AlVO$_4$ (space group Cmcm) by a fit to the RPA's screening (on r2SCAN's bands) => inverse range of the screening 1.43 Å⁻¹
MgTi$_2$Ge$_2$O$_9$ (space group C2/c) by a fit to the RPA's screening (on r2SCAN's bands) => inverse range of the screening 1.45 Å⁻¹
ScTaO4 (space group P21/c) by a fit to the RPA's screening (on r2SCAN's bands) => inverse range of the screening 1.43 Å⁻¹
PbZrTiSnO6 (space group R3m) by a fit to the RPA's screening (on r2SCAN's bands) => inverse range of the screening 1.38 Å⁻¹
K$_6$MgCl$_8$ (space group Cmce) by a fit to the RPA's screening (on r2SCAN's bands) => inverse range of the screening 1.26 Å⁻¹
inverse spinel MgAl$_2$O$_4$ (space group P4$_1$22) by a fit to the RPA's screening (on r2SCAN's bands) => inverse range of the screening 1.46 Å⁻¹
HgSiN$_2$ (space group I$\bar{4}$2d) by a fit to the RPA's screening (on r2SCAN's bands) => inverse range of the screening 1.43 Å⁻¹
Ba2WO5 (space group P4mm) by a fit to the RPA's screening (on r2SCAN's bands) => inverse range of the screening 1.34 Å⁻¹
TlNbO$_2$F$_2$ (space group Amm2) by a fit to the RPA's screening (on r2SCAN's bands) => inverse range of the screening 1.29 Å⁻¹
Ru$_3$IrHgSb$_9$Te$_3$ (space group R3) by a fit to the RPA's screening (on r2SCAN's bands) => inverse range of the screening 1.30 Å⁻¹
Lu$_2$BeO$_4$ (space group Pnma) by a fit to the RPA's screening (on r2SCAN's bands) => inverse range of the screening 1.44 Å⁻¹
BiSbO$_3$ (space group P4$_1$) by a fit to the RPA's screening (on r2SCAN's bands) => inverse range of the screening 1.30 Å⁻¹
SnGe$_2$N$_4$ (space group R$\bar{3}$m) by a fit to the RPA's screening (on r2SCAN's bands) => inverse range of the screening 1.45 Å⁻¹
Ag$_2$BeGeSe$_4$ (space group I$\bar{4}$) by a fit to the RPA's screening (on r2SCAN's bands) => inverse range of the screening 1.22 Å⁻¹
Rb$_3$Ca$_2$VMo$_2$O$_{12}$ (space group Cc) by a fit to the RPA's screening (on r2SCAN's bands) => inverse range of the screening 1.33 Å⁻¹
InGeSiP (space group Cc) by a fit to the RPA's screening (on r2SCAN's bands) => inverse range of the screening 1.20 Å⁻¹